bare GaAs(110), F atom (in FN; bonded to N) of reacted NF3 (split into FN (on As and Ga) and 2 × F (on Ga)), coverage 0.74 per nm²; r2SCAN+rVV10 (remark: other products may be lower); r(F-N): 1.41 angstrom; z coordinate relative to the highest non-hydrogen atom of the slab without adsorbate: 1.8 angstrom